{"formula": "ordered Sr2MgW0.2Mo0.8O6", "sg": "No. 2", "xc": "r2SCAN", "density [g/cm³]": 5.52, "energy above competing phases [meV/atom]": 0, "cohesive energy [eV/atom]": 5.77}
{"formula": "copper zinc oxide Cu2ZnO2", "sg": "No. 164", "xc": "r2SCAN", "remark": "the magnetic order is undecided", "largest atomic moment [μB]": 0.10, "magnetisation [T]": 0.07, "size of the spin polarisation at Fermi level [%]": 69}
{"formula": "ScGaTe2Se", "sg": "No. 12", "xc": "r2SCAN+rVV10", "formation energy [eV per atom]": -1.05}
{"formula": "yttrium copper germanide YCu3Ge2", "sg": "No. 129", "xc": "r2SCAN", "density [g/cm³]": 7.43, "energy above competing phases [meV/atom]": 11, "cohesive energy [eV/atom]": 4.38, "states at Fermi level [per eV per atom]": 0.26}
{"formula": "HfNiAs2", "sg": "Pbam", "xc": "PET-MAD, harmonic, on a structure that the potential relaxed and DFT didn't", "lowest optical phonon at Γ (negative if imaginary) by a learned potential [cm⁻¹]": 39, "highest phonon at Γ without the LO shift by a learned potential [cm⁻¹]": 245, "lowest phonon among the waves that double the cell (negative if imaginary) by a learned potential [cm⁻¹]": 21, "most imaginary phonon (negative, or 0 if there is none) by a learned potential [cm⁻¹]": 0, "top of the phonon spectrum by a learned potential [cm⁻¹]": 245, "mean phonon frequency by a learned potential [cm⁻¹]": 161}
{"formula": "chalcopyrite-type zinc silicon diphosphide(110) surface", "xc": "r2SCAN", "surface energy [J/m²]": 0.97}
{"formula": "intermetallic Nb4V3Mn11(0001) surface", "sg": "No. 164", "xc": "PBEsol", "work function [eV]": 3.44}
{"formula": "ordered BeTe0.5Se0.5", "sg": "No. 115", "xc": "r2SCAN+rVV10", "net magnetic moment [μB per atom]": 0.00}
{"formula": "ScMg3W6Si8", "sg": "P1", "xc": "r2SCAN", "excess of the states just below the Fermi level over those just above [%]": -41, "density of states on the side that has fewer [per eV per atom]": 0.20}
{"formula": "lanthanum vanadium sulfide LaVS4", "sg": "No. 2", "xc": "r2SCAN+rVV10", "largest atomic moment [μB]": 1.66, "lead of parallel spins over the best other order [meV per magnetic atom]": -8}
{"formula": "InGeSi", "sg": "No. 12", "xc": "r2SCAN", "volume [Å³ per atom]": 23.8}
{"formula": "intermetallic CoNi2Be3", "sg": "No. 164", "xc": "r2SCAN", "bulk modulus [GPa]": 206}
{"formula": "indium rhodium titanium oxide InRhTiO5", "sg": "No. 9", "xc": "r2SCAN", "density [g/cm³]": 6.30, "energy above competing phases [meV/atom]": 86, "cohesive energy [eV/atom]": 5.36}
{"formula": "Sn2GeAs4", "sg": "No. 194", "xc": "r2SCAN+rVV10", "net magnetic moment [μB per atom]": 0.00}
{"formula": "IrAsP", "sg": "No. 14", "xc": "TASK", "calculated excess of the least direct gap over the band gap in TASK [eV]": 0.57}
{"formula": "Ag2CuO(SeO3)", "sg": "Pc", "xc": "r2SCAN+rVV10", "largest atomic moment [μB]": 0.58, "magnetisation [T]": 0.00, "lead of parallel spins over the best other order [meV per magnetic atom]": -47}
{"formula": "Li4Fe4GeAs3", "sg": "No. 99", "xc": "r2SCAN", "formation energy [eV per atom]": -0.41}
{"formula": "BeO", "sg": "Fm-3m", "case": "(210) surface", "xc": "r2SCAN", "remark": "perhaps lowered by a distortion", "surface energy [J/m²]": 0.47}
{"formula": "lithium barium chloride Li2BaCl4", "sg": "No. 97", "xc": "PBE0", "calculated least direct gap [eV]": 7.36, "density [g/cm³]": 2.76, "energy above competing phases [meV/atom]": 56}
{"formula": "iron sulfide Fe4S3", "sg": "No. 161", "xc": "r2SCAN+rVV10", "volume [Å³ per atom]": 16.9}
{"formula": "hafnium tungsten carbide HfW4C5", "sg": "No. 166", "xc": "a learned potential, at 300 K with vibrations, on a structure that the potential relaxed and DFT didn't", "volume at 300 K with vibrations by a learned potential [Å³ per atom]": 10.66}
{"formula": "Ca5Pd3N5", "sg": "P4/mmm", "xc": "r2SCAN", "formation energy [eV per atom]": -0.66}
{"formula": "strontium manganese platinum telluride SrMn2PtTe6", "sg": "No. 6", "xc": "r2SCAN", "remark": "the magnetic order is undecided", "largest atomic moment [μB]": 4.42, "magnetisation [T]": 0.09, "size of the spin polarisation at Fermi level [%]": 29, "lead of parallel spins over the best other order [meV per magnetic atom]": -62}
{"formula": "intermetallic TiMnFeAl", "sg": "No. 216", "xc": "r2SCAN", "density [g/cm³]": 6.07, "cohesive energy [eV/atom]": 4.29}